Computed values

According to HSE06, TiWAl (space group I4mm) has a volume per atom of 15.7 Å³ per atom.